Task: estimate the PET-OMat-S (machine-learned potential) result for Pb2MoO5 [C2/m] (+2% uniaxial strain along [010], other dimensions held).
Answer: energy relative to the unstrained structure 1.367 meV atom⁻¹ and applied uniaxial stress (σ > 0 for tension) 1.133 GPa

Task: estimate the DFT-PBEsol result for barium silver antimonide (Ba₂AgSb) [Fm3̄m] (+3% (001) biaxial strain, out-of-plane dimension fixed) (remark: doubtful).
Answer: energy relative to the unstrained structure 14.43 meV atom⁻¹

Task: estimate the DFT-PBE result for SiO2 [P6222] (-0.8% biaxial strain in the (11-20) plane).
Answer: energy relative to the unstrained structure 1.306 meV atom⁻¹ and mean biaxial stress (tension positive) -1.672 GPa

Q: What does DFT-PBE give for indium gallium aluminum oxide (In₂GaAlO₆) [Cm] (+0.5% isotropic strain within the (100) plane)?
A: The energy relative to the unstrained structure is 0.245 meV atom⁻¹ and the mean biaxial stress (tension positive) is 0.850 GPa.

Q: What does PET-OMat-S (machine-learned potential) give for intermetallic Fe₄Pt₃Pd [Cmmm] (+1% (010) biaxial strain, out-of-plane dimension fixed)?
A: The energy relative to the unstrained structure is 3.831 meV atom⁻¹ and the mean biaxial stress (tension positive) is 4.281 GPa.

Q: What does DFT-PBE give for PtNiSi2 [P21] (+3% biaxial strain in the (001) plane) (remark: doubtful)?
A: The energy relative to the unstrained structure is 11.38 meV atom⁻¹.

Task: estimate the PET-OMat-S (machine-learned potential) result for intermetallic Co₇Cu₃ [Amm2] (under uniaxial strain of +2% in the [010] direction).
Answer: energy relative to the unstrained structure 2.777 meV atom⁻¹ and applied uniaxial stress (σ > 0 for tension) 3.828 GPa

Q: What does rigid-ion Morse (force field) give for strontium iron zirconium oxide (SrFe₂ZrO₆) [Imm2] (+1% isotropic strain within the (001) plane)?
A: The energy relative to the unstrained structure is 1.814 meV atom⁻¹ and the mean biaxial stress (tension positive) is 2.486 GPa.

Task: estimate the rigid-ion Morse (force field) result for h-magnesium oxide (under uniaxial strain of +1.5% in the [0001] direction).
Answer: energy relative to the unstrained structure 1.481 meV atom⁻¹ and applied uniaxial stress (σ > 0 for tension) 2.733 GPa

Task: estimate the DFT (r2SCAN) result for yttrium scandium nitride (YSc₄N₅) [I4/m] (+2% isotropic strain within the (110) plane).
Answer: energy relative to the unstrained structure 12.79 meV atom⁻¹ and mean biaxial stress (tension positive) 8.143 GPa

Task: estimate the DFT-PBEsol result for pyrochlore cadmium pyrotantalate (under uniaxial strain of +3% in the [110] direction).
Answer: energy relative to the unstrained structure 7.429 meV atom⁻¹ and applied uniaxial stress (σ > 0 for tension) 6.349 GPa

Task: estimate the MACE-MPA-0 (machine-learned potential) result for Pb2RuTaO6 [P4/mmm] (+2% uniaxial strain along [001]).
Answer: energy relative to the unstrained structure 2.727 meV atom⁻¹ and applied uniaxial stress (σ > 0 for tension) 3.175 GPa

Q: What does DFT-PBEsol give for LaYPt4Ga4 [P4mm] (-2% biaxial strain in the (001) plane)?
A: The energy relative to the unstrained structure is 6.783 meV atom⁻¹ and the mean biaxial stress (tension positive) is -2.970 GPa.

Q: What does DFT-PBE give for a sheet of HfZrS4 (+3.6% uniaxial strain along a shortest lattice vector, other dimensions held)?
A: The energy relative to the unstrained structure is 11.39 meV atom⁻¹ and the in-plane uniaxial stress (+ tensile, − compressive) is 2.529 N/m.

Q: What does PET-MAD-S 1.6 (machine-learned potential) give for magnesium zinc oxide (Mg₂ZnO₃) [Immm] (-1% isotropic strain within the (010) plane)?
A: The energy relative to the unstrained structure is 1.829 meV atom⁻¹ and the mean biaxial stress (tension positive) is -3.205 GPa.

Q: What does DFT (r2SCAN) give for AlGaNP [P3m1] (+1.6% (0001) biaxial strain, out-of-plane dimension fixed)?
A: The energy relative to the unstrained structure is 6.558 meV atom⁻¹ and the mean biaxial stress (tension positive) is 4.150 GPa.

Q: What does PET-OMAD-S (machine-learned potential) give for L10 NiZn [P4/mmm] (-2.4% biaxial strain in the (001) plane, other dimensions held)?
A: The energy relative to the unstrained structure is 15.07 meV atom⁻¹ and the mean biaxial stress (tension positive) is -9.223 GPa.

Task: estimate the PBE+D3(BJ) result for vanadium tungsten molybdenum sulfide (V₂WMoS₈) [Pmm2] (+3% isotropic strain within the (010) plane).
Answer: energy relative to the unstrained structure 21.37 meV atom⁻¹ and mean biaxial stress (tension positive) 6.728 GPa

Task: estimate the Vashishta (force field) result for 4H-silicon carbide (-4.5% (0001) biaxial strain, out-of-plane dimension fixed).
Answer: energy relative to the unstrained structure 84.94 meV atom⁻¹ and mean biaxial stress (tension positive) -34.13 GPa

Q: What does Stillinger-Weber (force field) give for HgSeTe₂Zn₂ [P3m1] (-3.6% (0001) biaxial strain, out-of-plane dimension fixed)?
A: The energy relative to the unstrained structure is 33.77 meV atom⁻¹ and the mean biaxial stress (tension positive) is -6.398 GPa.

Q: What does MACE-MPA-0 (machine-learned potential) give for YCuOS [Pmm2] (+1.6% biaxial strain in the (001) plane)?
A: The energy relative to the unstrained structure is 4.950 meV atom⁻¹ and the mean biaxial stress (tension positive) is 2.871 GPa.

Q: What does PET-MAD-S 1.6 (machine-learned potential) give for a two-dimensional (2D) nanosheet of titanium tin selenide (TiSnSe₄) (both in-plane lattice constants changed by +1.6%)?
A: The energy relative to the unstrained structure is 4.762 meV atom⁻¹ and the mean in-plane 2D stress (positive = tensile) is 1.166 N/m.

Task: estimate the DFT (LDA) result for In3GaAs2Sb2 [Cm] (+2.4% biaxial strain in the (010) plane, other dimensions held).
Answer: energy relative to the unstrained structure 12.91 meV atom⁻¹ and mean biaxial stress (tension positive) 2.810 GPa

Q: What does PBE+D3(BJ) give for Hf5S6Se2Te2 [Cm] (+2% uniaxial strain along [100], other dimensions held)?
A: The energy relative to the unstrained structure is 1.793 meV atom⁻¹ and the applied uniaxial stress (σ > 0 for tension) is 1.263 GPa.

Task: estimate the rev-vdW-DF2 result for WMoTe4 [P-6m2] (-0.8% biaxial strain in the (0001) plane).
Answer: energy relative to the unstrained structure 1.702 meV atom⁻¹ and mean biaxial stress (tension positive) -1.224 GPa

Q: What does DFT-PBEsol give for cesium hafnium iodide (Cs₂HfI₆) [Fm3̄m] (+3% isotropic strain within the (110) plane)?
A: The energy relative to the unstrained structure is 4.764 meV atom⁻¹ and the mean biaxial stress (tension positive) is 0.550 GPa.

Task: estimate the vdW-DF-cx result for niobium titanium oxide (NbTi₃O₈) [P2/m] (+1% isotropic strain within the (010) plane).
Answer: energy relative to the unstrained structure 2.274 meV atom⁻¹ and mean biaxial stress (tension positive) 3.772 GPa

Q: What does DFT-PBEsol give for GeSnTe₂ [R3̄m] (under uniaxial strain of -1% in the [112̄0] direction)?
A: The energy relative to the unstrained structure is 0.608 meV atom⁻¹ and the applied uniaxial stress (σ > 0 for tension) is -0.624 GPa.

Task: estimate the DFT-PBEsol result for Sn2GeSi3N8 [Pm] (+3.6% biaxial strain in the (001) plane, other dimensions held).
Answer: energy relative to the unstrained structure 32.68 meV atom⁻¹ and mean biaxial stress (tension positive) 11.47 GPa

Q: What does PBEsol+D3(BJ)-ATM give for zinc-blende HgSe [F-43m] (+2.4% biaxial strain in the (111) plane, other dimensions held)?
A: The energy relative to the unstrained structure is 12.02 meV atom⁻¹ and the mean biaxial stress (tension positive) is 2.742 GPa.

Task: estimate the DFT-PBE result for LiMg2 [P63/mmc] (+1% uniaxial strain along [0001]).
Answer: energy relative to the unstrained structure 0.281 meV atom⁻¹ and applied uniaxial stress (σ > 0 for tension) 0.630 GPa

Task: estimate the LAK result for cadmium antimonide (CdSb) [Pbca] (+1.5% isotropic strain within the (001) plane).
Answer: energy relative to the unstrained structure 2.568 meV atom⁻¹ and mean biaxial stress (tension positive) 0.935 GPa